Computed values

compound  space group  system  method  result  observed
TiNb10  C2/m, No. 12  -  HSEsol  density of states N(E) averaged over approximately E_F ± 0.4 eV 1.207 states/eV per atom  -
Ca2Rh3Zn  R-3m, No. 166  neutral missing rhodium atom (VRh), 24-atom cell  DFT (PBEsol)  density of states N(E) averaged over approximately E_F ± 0.4 eV 0.787 states/eV per atom  -
Ru3PdAl4  Pmmm, No. 47  neutral palladium antisite on the aluminum site (PdAl) (next to 6 Al, 2 Pd and 6 Ru), 32-atom cell  DFT (PBEsol)  density of states N(E) averaged over approximately E_F ± 0.4 eV 0.527 states/eV per atom  -
Sr8Sb5Te  I-4, No. 82  substitutional calcium impurity at the strontium site (CaSr) (site 1 of 2), 1 in 16  DFT (PBEsol)  density of states N(E) averaged over approximately E_F ± 0.4 eV 0.543 states/eV per atom  -
Sc9In3N2  P-3m1, No. 164  -  DFT (r2SCAN)  density of states N(E) averaged over approximately E_F ± 0.4 eV 0.799 states/eV per atom  -
TiAl3-type VPt3  -  substitutional iridium impurity at the vanadium site (Ir_V), 20% Ir  DFT (PBEsol)  density of states N(E) averaged over approximately E_F ± 0.4 eV 0.919 states/eV per atom; net spin magnetic moment per cell 0.000 μ_B; largest on-site spin moment 0.000 μ_B; spin polarization ratio near the Fermi energy 8.05 %  -
AuCu4In  F-43m, No. 216  substitutional magnesium impurity at the indium site (MgIn), 1 in 4  DFT (PBEsol)  density of states N(E) averaged over approximately E_F ± 0.4 eV 0.339 states/eV per atom  -
ScPdZn4  F-43m, No. 216  neutral scandium antisite on the zinc site (ScZn), 24-atom cell  DFT (r2SCAN)  density of states N(E) averaged over approximately E_F ± 0.4 eV 0.594 states/eV per atom  -
Ta6CN2  P-3m1, No. 164  -  SCAN+rVV10  density of states N(E) averaged over approximately E_F ± 0.4 eV 0.385 states/eV per atom  -
LiBC  P-6m2, No. 187  -  WC  density of states N(E) averaged over approximately E_F ± 0.4 eV 0.056 states/eV per atom  -
RuCo2Ni3Al6  P2/m, No. 10  substitutional indium impurity at the aluminum site (InAl) (site 2 of 3), 8.33% In  DFT (PBEsol)  density of states N(E) averaged over approximately E_F ± 0.4 eV 0.440 states/eV per atom; spin polarization ratio near the Fermi energy 3.60 %; largest on-site spin moment 0.344 μ_B  -
Nb4GeC2Sb  P-6m2, No. 187  substitutional gallium impurity at the germanium site (GaGe), 1 in 4  DFT (r2SCAN)  density of states N(E) averaged over approximately E_F ± 0.4 eV 0.445 states/eV per atom  -
6R-TaS2  R3m, No. 160  substitutional palladium impurity at the tantalum site (PdTa) (site 1 of 2), 1 in 8  r²SCAN+D3(BJ)  density of states N(E) averaged over approximately E_F ± 0.4 eV 0.519 states/eV per atom  -
Pt4PdCu7  P-3m1, No. 164  -  WC  density of states N(E) averaged over approximately E_F ± 0.4 eV 0.420 states/eV per atom  -
RhPd2In4  I4/mmm, No. 139  neutral rhodium antisite on the indium site (RhIn), 28-atom cell  SOGGA  density of states N(E) averaged over approximately E_F ± 0.4 eV 0.472 states/eV per atom  -
MgLaCuGa  F-43m  Cd substituting for Mg, 1 in 8  DFT-LDA  density of states N(E) averaged over approximately E_F ± 0.4 eV 0.416 states/eV per atom  -
CaTi2In2Ga2  Imm2, No. 44  -  WC  density of states N(E) averaged over approximately E_F ± 0.4 eV 0.818 states/eV per atom  -
WRuCo2  P4/mmm, No. 123  neutral interstitial boron (B_i), 32-atom cell  DFT (PBEsol)  density of states N(E) averaged over approximately E_F ± 0.4 eV 0.787 states/eV per atom; spin polarization ratio near the Fermi energy 0.53 %; net spin magnetic moment per cell 2.144 μ_B; largest on-site spin moment 0.266 μ_B  -
Cu3Al  Immm, No. 71  -  DFT (PBEsol)  density of states N(E) averaged over approximately E_F ± 0.4 eV 0.270 states/eV per atom; Hill-averaged shear modulus G_H 46.28 GPa; isotropic Young's modulus in the Voigt–Reuss–Hill (VRH) scheme 126.0 GPa; Poisson's ratio (Voigt–Reuss–Hill average) 0.362; polycrystalline longitudinal elastic wave velocity v_l 5.325 km s⁻¹; transverse sound velocity v_t of the polycrystalline aggregate 2.478 km s⁻¹  Cu3Al (bcc, Im-3m): Young's modulus 81.4 GPa (polycrystal, 873 K)
Ti2Ni2Sn  P42/mnm, No. 136  -  r²SCAN+SOC  density of states N(E) averaged over approximately E_F ± 0.4 eV 0.534 states/eV per atom  -
Ti2V5W5  P3m1  -  hybrid DFT (HSE06)  density of states N(E) averaged over approximately E_F ± 0.4 eV 0.924 states/eV per atom  -
La4HfAs5  I4, No. 79  substitutional zinc impurity at the arsenic site (ZnAs) (next to 2 Hf and 4 La), 1 in 15  HISS  density of states N(E) averaged over approximately E_F ± 0.4 eV 0.246 states/eV per atom  -
Zr3TaC2N2  R-3m, No. 166  neutral nitrogen antisite on the carbon site (NC), 32-atom cell  r²SCAN+SOC  density of states N(E) averaged over approximately E_F ± 0.4 eV 0.290 states/eV per atom  -
Zr3N2S  P63/mmc, No. 194  substitutional carbon impurity at the sulfur site (CS), 1 in 6  DFT (PBEsol)  density of states N(E) averaged over approximately E_F ± 0.4 eV 0.352 states/eV per atom  -